Calculations on the decomposition of chemisorbed or physisorbed SiH3F to surface-bound SiH3 and F on Co/Si-terminated CoSi2(110) with optB88-vdW//rev-vdW-DF2 (remark: the same calculation in rev-vdW-DF2 missed its lab check; it probably has a faster way to split; only an estimate, as no saddle converged; a reactant or product has no intact minimum) yield an apparent activation barrier, referenced to the gas-phase reactant of -0.27 eV.
With r²SCAN+rVV10, we obtain for a gain peak (mostly the symmetric Sn-H stretch of SnH2 bonded to Ge) in the infrared difference spectrum (after less before, reacting groups only, field normal to the surface, 20 cm-1 line width) of the step SnH4(g) → SnH3* + H* (at neighbouring atoms of two dimers in one row (bare Si and bare Ge)) on clean, 2×1-reconstructed (001) face of silicon (2.4 nm² per periodic cell) (remark: not checked against measurements; the product may have lower forms) an infrared intensity per cell of a single line as high as the gain peak of 63 km/mol.
Calculations on an ordered monolayer of the alcohol C18H38O (R-OH → RO* + ½ H2, R = octadecyl) on clean Al(111) (3.63 molecules per square nanometre, with 1 in the computational cell) with optB88-vdW on rev-vdW-DF2 geometries (remark: not checked against measurements; noisy by about 0.05 eV) yield a substrate work function before coating of 4.23 eV.
Calculations on a substitutional fluorine impurity at the oxygen site next to fluorine at an interstitial site (F_{O}–F_{i}) in IGZO [P2/m] (ordered cations, at the O site with nearest neighbours 2 Ga + 2 Zn (d_avg = 1.99 Å), spin moment 1 μB in the +1 charge state and 0 μB in the 0 charge state) with HISS (remark: such values missed their lab check) yield a photon energy of vertical emission on electron capture at charge +1, if radiative of 1.29 eV and a vertical hole photoionization energy of the defect in charge state +1 of 2.76 eV.
Calculations on a substitutional magnesium impurity at the gallium site next to a substitutional zinc impurity at the gallium site (MgGa–ZnGa) in gallium nitride (charge 0, spin 1, about Cs symmetry, nucleus: N with 3 Ga at 1.92 to 1.94 Å and 1 Zn at 2.01 Å, 3.22 Å from the atom with the most spin, mean of 2 alike) with r²SCAN on HSE06 geometries (remark: probably depends on the cell's size; the sign means little, as η is near 1) yield a CQ(¹⁴N) of 0.25 MHz.
With r²SCAN+rVV10, we obtain for a single W adatom on Cu(111) with Pd in a quarter of its top layer (remark: the added element's arrangement is assumed) a dTS(ad–Cu), shortest, lowest-barrier hop of 2.41 Å, a Δz from the clean surface's topmost atom, at the saddle point of the hop with the lowest activation energy of 1.92 Å, a net Bader charge at the saddle point of the lowest-energy hopping path of 0.39 e and a magnitude of the Hirshfeld atomic spin population N↑ − N↓ of the adatom at the easiest hop's saddle point of 3.58 μB.
Calculations on a substitutional carbon impurity at the oxygen site next to a substitutional hafnium impurity at the zirconium site (CO–HfZr) in monoclinic zirconia [P21/c] (charge +3, spin 1/2, on the O site with 3 Zr at a mean 2.09 Å, about C1 symmetry, nucleus: Hf with 6 O at 2.03 to 2.30 Å and 1 C at 2.46 Å, part of the defect, 2.46 Å from the atom with the most spin) with r²SCAN on HSE06 geometries (remark: the isotropic part lacks core polarization) yield a ¹⁷⁷Hf isotropic hyperfine parameter a_iso of 57.2 MHz and a ¹⁷⁷Hf dipolar HFC A_dip (A∥ = A_iso + 2A_dip) of 6.11 MHz.
Calculations on the elementary step Si2H6(ads) + Cl(ads) → SiH3SiH2(ads) + HCl(ads) on CoSi(100) (Co/Si termination) precovered with 8.5 Cl atoms/nm² (slab cell with a surface area of 1.17 nm²) with harmonic transition-state theory on rev-vdW-DF2 (remark: this method missed its lab check on clean surfaces' barriers; the surface itself rearranges; it may split as it lands; the layer rearranges into a higher form than its reference, and a lower one may exist) yield a log10 k_fwd (s⁻¹ per site, unit coverages) at 200 °C of -5.3, a log10 k_fwd (s⁻¹ per site, unit coverages) at 300 °C of -2.5 and a log10 k_fwd (s⁻¹ per site, unit coverages) at 400 °C of -0.5.
With PBE0-D3(BJ)/SMD//B3LYP-D4, we obtain for Ge–Si bond cleavage in GeH3-SiH3 (a cluster model of SiGe) by NH2O⁻ in aqueous solution (3 extra explicit H2O, [etchant] = 1 M, direct route, no adduct) (remark: this method missed its lab check; ωB97M-V's barriers for Ge and SiGe are far above those from measured etch rates) a Gibbs free energy of activation ΔG‡ at 25 °C for the greatest climb from the reactants or any previously reached minimum of 122.5 kJ/mol and a decadic logarithm of the Eyring–Polanyi rate per bond in s⁻¹ at 25 °C with etchant at 1 mol dm⁻³ of -8.7.
With HSE06, we obtain for a substitutional beryllium impurity at the aluminum site next to a substitutional titanium impurity at the aluminum site (BeAl–TiAl) in aluminum nitride (charge -1, spin 1/2, about Cs symmetry, nucleus: N with 1 Be at 1.83 Å, 2 Al at 1.85 Å and 1 Ti at 1.91 Å, 1.91 Å from the atom with the most spin) a principal component of A(¹⁴N) with the smallest absolute value of -2.82 MHz, a nitrogen-14 hyperfine interaction tensor eigenvalue with the middle absolute value of -3.31 MHz, an A(¹⁴N) principal value (largest in magnitude) of -3.68 MHz and a core polarisation term of the ¹⁴N isotropic HFCC of 1.33 MHz.
With HSE06-D3(BJ)//r²SCAN+rVV10, we obtain for the etch step (*NH)(*O)Si(OH)2 + H2O(g) → (*NH)Si(OH)3 + *OH (H2O breaking the Si-O back bond, with a neighbouring group of the surface as the proton's relay; once the site has reacted with 1 H2O) on amorphous Si2N2O surface with 1.7 NH2/nm², 3.4 OH/nm² and 3.4 NH/nm² (reacting Si initially has nearest neighbors O at 1.62, 1.63 and 1.66 Å and N at 1.71 Å and loses its bond to the one at 1.66 Å, 1.18 nm² cell) (remark: r2SCAN+rVV10 missed its lab check on barriers; its edge-sharing tetrahedra may be unusually reactive; one patch of a glass that a learned potential made; one site of one small amorphous model; the surface is metastable, as it has a lower form) an energy barrier from the adsorbed reactants to the transition state of 2.09 eV, an ETS (relative to separated reactants) of 1.36 eV and an Ea,rev of 0.91 eV.
With HSE06, we obtain for a substitutional scandium impurity at the hafnium site next to a substitutional titanium impurity at the hafnium site (ScHf–TiHf) in ordered Hf0.5Zr0.5O2 [Pc] (polar orthorhombic phase, Hf and Zr in alternate (001) planes, charge 0, spin 1/2, about C1 symmetry, nucleus: O with 1 Hf at 2.02 Å, 1 Zr at 2.13 Å and 1 Sc at 2.16 Å, 2.71 Å from the atom with the most spin) (remark: a lower, rearranged state exists) a ¹⁷O HFC principal value Aii (lowest in magnitude) of -0.13 MHz, a ¹⁷O principal hyperfine coupling constant (middle by magnitude) of -0.35 MHz, a ¹⁷O A-tensor eigenvalue of largest magnitude of -19.1 MHz and a core spin-polarisation contribution to A_iso(¹⁷O) of 5.13 MHz.